Calculated properties

V3NiS6 [#148] by DFT (PBEsol) => net magnetization 0.10 μ_B/atom